DFT results

Calculations on the reaction HfCp2Me2 → Hf(C5H5)2Me* + Me* (HfCp2Me2 = bis(cyclopentadienyl)dimethylhafnium) at a full inhibitor layer of ethanol (bound by EtOH → C2H5O* + ½ H2; 6.7 per nm²), less one molecule per cell, on bare W(110) surface (1.48 nm² surface unit cell) with r2SCAN+rVV10 (remark: an unconfirmed saddle; the reference layer relaxed to a lower form) yield a TS bond length of the reacting Hf–C pair of 3.33 Å and a TS bond length of the reacting C–W pair of 2.96 Å.